Compound, Space group, System, Theory, Remark, Result
Li interstitial in a-InGaZnO4, -, "charge +1, mean over cells", RPA on r2SCAN's orbitals, not checked against measurements; a learned potential made the glass; from 1 of 3 cells, r2SCAN-referenced change in the barrier to diffuse 10 Å away from the lowest site 0.03 eV
α-cristobalite SiO2(101) with 4.9 single silanols per nm², -, "C atom (in C7H9Ru; bonded to 2 H and 2 C) of the adsorbed product of the step O-H* + Ru(EtCp)(dmpd) → O-Ru(EtCp)* + Hdmpd (dmpd = 2,4-dimethylpentadienyl), coverage 0.61 per nm²", HSE06 ΔSCF on r2SCAN+rVV10 geometries, "its lab check passed, but had no case like this; the product may have lower forms", C 1s XPS peak position on a binding-energy scale zeroed at the adsorbate-free surface's vacuum level and calibrated with one measured line 290.70 eV
amorphous InGaZnO4 generated with a cooling rate of 270 K/ps, -, "O atom (bonded to 1 In and 3 Zn; 3.86 Å from the defect) at an O vacancy holding one H (charge +1; as H on metal; the missing O was bonded to 1 In and 3 Zn; nearest metals Zn at 1.9 Å, Zn at 1.9 Å, Zn at 2.3 Å, In at 2.4 Å and Ga at 3.6 Å)", LAK on r2SCAN geometries, such values missed their lab check; a learned potential made the glass, ¹⁷O quadrupolar coupling constant C_Q 2.48 MHz
mono-F-terminated Si(100)-(2×1) (one F bonded to each dimer atom), -, "etch step (*Ge)2SiF2 + F2(g) → (*Ge)SiF3 + *GeF (F2 breaking the Si-Ge back bond; once the site has reacted with 1 F2; Ge in place of two of the site's Si neighbours), 1.18 nm² cell", r2SCAN+rVV10, not checked against measurements, ΔE_ads before reaction (negative if bound) -0.18 eV; reaction energy from the separated reactants to the product -7.24 eV
aqueous cleavage of the Si-O bond of Si(OH)2-O in the ring Si(OH)2O(Si(OH)2O)2 (a cluster model of strained SiO2) by HF with H3O⁺, -, "3 further explicit waters, etchant at 1 mol/L, its parts already together, associative path", LC-ωPBE-D3(BJ)/SMD//B3LYP-D4, this method missed its lab check; the change with temperature is unreliable, log10 of the Eyring rate constant per bond (s⁻¹) at 80 °C and 1 M preassociated etchant 3.1
0.5 ML O(3-fold hollow)/Mo(110)-(2×1), -, "B atom (bonded to 4 H and B; 2.5 Å above the adsorbate-free surface's top heavy atom) of intact adsorbed B2H6, coverage 0.89 per nm²", RPBE ΔSCF on r2SCAN+rVV10 geometries, "its lab check passed, but had no case like this; at best metastable, as a reacted form is lower", "B 1s BE (vs. E_F, one-point calibration to experiment) 190.12 eV"
surface step Ti(NH2)F4* + H* → Ti(NH2)F3* + HF* on the N/Ti-terminated (100) face of TiN, -, -, r2SCAN+rVV10//rev-vdW-DF2, the same calculation in rev-vdW-DF2 missed its lab check; a reactant or product has no intact minimum, activation barrier from reactants adsorbed at infinite separation 1.96 eV
isolated F adatom on an unsupported 1T-HfS2 monolayer, -, -, r2SCAN+rVV10 + spin-orbit coupling, the same atoms are lower as another defect; such values missed their lab check, "(+1/-1) defect level above the top of the valence band -0.03 eV; (+1/-1) defect level below the bottom of the conduction band 1.59 eV; Fermi-level position of the +1/-1 charge-state transition, with the vacuum level as zero -6.67 eV"
SnO2 (P42/mnm) at a substitutional Cl doping level of 8.6×10²⁰/cm³ (1.56% of O positions), -, "periodic array of neutral dopants, at the undoped r2SCAN lattice, site symmetry mm2, no spin-orbit coupling", r2SCAN meta-GGA, "not checked against measurements; another form is close in energy, and other methods may prefer it", "VBM shift upon doping, with host-core alignment -0.020 eV; unfolded weight at the valence band edge E_v 96 %; Cl character at the top of the valence band 0.6 %; E_C(doped) − E_C(undoped) with the host cores aligned -0.020 eV; band-unfolding weight of the CBM state 99 %; Cl-projected weight of the conduction-band edge 0.8 %"
"thermal ALD of NiSi2 on Si-terminated NiSi2(111) from Ni(tmeda)Cl2, then Si2Cl6, then H2", -, "doses: 10 Pa for 2 s then 100 Pa for 10 s then 100 Pa for 10 s, with 5 s purges, tmeda: tetramethylethylenediamine", a mean-field microkinetic model on RPBE//rev-vdW-DF2 (worse than guessing on published processes), "this model missed its lab check; growth from the precursor alone may be false; the model has no sink for the precursor's carbon, so any that stays limits growth; some by-products' volatility is assumed; the precursor may be bound too weakly, as this method favours another spin; saturation is unsure, as dense layers rebuild the surface; no growth of NiSi2; that may be false, as this functional puts deposition too far uphill; not yet steady", net growth per cycle (GPC) of Ni at 200 °C -0.017 atoms/nm²; net growth per cycle (GPC) of Si at 200 °C -0.020 atoms/nm²; net growth per cycle (GPC) of Ni at 300 °C 0.00 atoms/nm²; net growth per cycle (GPC) of Si at 300 °C 0.00 atoms/nm²
wurtzite AlN alloyed with La at 8.33% of the cation sites, -, "(0001) film at +2% biaxial strain, one quasi-random Al44La4N48 cell", DFT-LDA, the same calculation in r2SCAN+rVV10 missed its lab check, ε∞ (E ⊥ c) 5.06; high-frequency dielectric constant parallel to the c axis 5.19
reaction of [MoO2(OH)2(H2O)] with C2H6O2 in water to give [MoO2(C2H5O2)(OH)(H2O)] and H2O, -, "ligand, in any protonation state: ethylene glycol", r2SCAN-D4/SMD//B3LYP-D4 with no outer waters, "not checked against measurements, and ωB97M-V/SMD's mean absolute error on binding constants is 8.1 log units", log_10 K (25 °C) 2.3
bare tungsten(110), -, "reaction Ru(tmm)(CO)3 → Ru(tmm)(CO)2* + CO* (Ru(tmm)(CO)3 = tricarbonyl(trimethylenemethane)ruthenium) at a full inhibitor layer of 3-hexyne (bound by hexyne → C6H9* + ½ H2; 3.4 per nm²), 1.48 nm² cell, gas at 10 Pa", transition-state theory on optB88-vdW//r2SCAN+rVV10, not checked against measurements; a higher saddle may lie on the way; with estimated vibrations, "Arrhenius activation energy of the surface reaction starting from the adsorbed state at 250 °C 2.56 eV; lg(k/s⁻¹) for the reaction starting from the adsorbed state, 250 °C -14.2; log10(k_rev/s⁻¹) at 250 °C -8.2; log10 of the fraction of impinging molecules that react at 250 °C -27.1"
Ta(HN(CH3)2)(N(CH3)2)3N adsorbed on N-terminated ε-TaN(10-11), -, -, r2SCAN+rVV10//rev-vdW-DF2, the same calculation in rev-vdW-DF2 missed its lab check, "reaction energy to form it from solid tantalum and gaseous CH4, NH3 and H2 2.20 eV"
Pbcn ZrO2 (011) slab in vacuum (7 cation layers), -, "indexed on a 5.0 × 5.6 × 5.2 Å cell, bare", r2SCAN+rVV10, "not checked against measurements; the Pbcn crystal isn't quite a minimum; the film left that phase as it relaxed, and what it became depends on the search", mean nearest-neighbor cation–anion distance in cation layer 1 from the surface (two-face average) 2.041 Å; mean nearest-neighbor cation–anion distance in cation layer 2 from the surface (two-face average) 2.081 Å; mean nearest-neighbor cation–anion distance in cation layer 3 from the surface (two-face average) 2.122 Å; mean nearest-neighbor cation–anion distance in cation layer 4 from the surface (two-face average) 2.107 Å
tetragonal BaTiO3, -, point defect P_Ti, HSE06 hybrid DFT, the perfect host is probably unstable at 0 K, "nearest-neighbour distance d_NN of P (neighbour: O), charge +1 1.54 Å; displacement of P from the lattice site in charge state +1 0.53 Å"
gaseous RuH(CH3O)(CO)3, -, -, ωB97X-D3(BJ), -, μ_tot 0.65 D
MoP2, "Cmc2_1, orthorhombic", "r2SCAN structure, axes a < c < b", HSE06 + Boltzmann transport with a constant mean free path, the same calculation in r2SCAN missed its lab check; a component's sign depends on the scattering that is assumed; so anisotropic that a polycrystal's value can lie far from the mean, "ordinary low-field Hall coefficient R_H for B ∥ a at 295 K (negative for electrons) -24.8 ×10⁻¹⁰ m³/C; initial slope dρ_H/dB of the ordinary Hall resistivity for B ∥ b at 295 K (negative if electron-like) 15.5 ×10⁻¹⁰ m³/C; low-field ordinary Hall coeff. (295 K, B ∥ c, n-type negative) -36.1 ×10⁻¹⁰ m³/C; 295 K ordinary Hall coeff. (low field, avg. over directions, − for electrons, + for holes) -15.1 ×10⁻¹⁰ m³/C"
bixbyite In2O3, "Ia-3, cubic", "point defect V_In, charge -2, spin 1/2, on the In site with 6 O at a mean 2.19 Å, about C1 symmetry", PBEsol on HSE06 geometries, this charge is never the stable one, total net spin on indium atoms -0.02 electrons; total net spin on oxygen atoms 1.02 electrons
gas-phase reaction CH3OH → CH2OH + H, -, -, CCSD(T)//PBE0-D3(BJ), not checked against measurements, enthalpy of reaction at 298 K 401.2 kJ/mol
3-layer MoS2 with AbA BcB AbA stacking, -, "sites lettered from the bottom, anions in capitals, doped by two symmetric gates, carriers at 300 K, atoms held fixed", r2SCAN+rVV10, not checked against measurements, carrier fraction in layer 1 (counted from the bottom) at 3×10¹³ cm⁻² hole doping 0.23; carrier fraction in layer 2 (counted from the bottom) at 3×10¹³ cm⁻² hole doping 0.53; carrier fraction in layer 3 (counted from the bottom) at 3×10¹³ cm⁻² hole doping 0.23; carrier fraction in layer 1 (counted from the bottom) at 1×10¹³ cm⁻² hole doping 0.21; carrier fraction in layer 2 (counted from the bottom) at 1×10¹³ cm⁻² hole doping 0.58; carrier fraction in layer 3 (counted from the bottom) at 1×10¹³ cm⁻² hole doping 0.21
the gas-phase dissociative ionization e⁻ + CoCl(CO)2 → CoCl(CO)⁺ + CO + 2 e⁻, -, -, PBE0-D3(BJ)//ωB97X-D3(BJ), not checked against measurements, minimum energy thermochemically required for the reaction at 0 K 9.85 eV
monoclinic HfO2, "P2_1/c, monoclinic", "point defect Ti_i, net spin 0 μB at charge 0 and 1 μB at charge -1", DD-r2SCAN, the spin is unsure; a lower electronic state was found; the host also self-traps holes; such values missed their lab check, "vertical PL energy, valence band hole captured by the defect at q = -1 4.73 eV"
one Ag atom on free-standing monolayer 1H-WS2 with a vacancy of one W and all its six S neighbours, -, "where it lands, in a periodic sheet of 74 atoms", r2SCAN+rVV10, -, HOMO energy referenced to vacuum at the atom-bearing face -5.69 eV; energy of the lowest unoccupied state referenced to the atom-side vacuum level -5.36 eV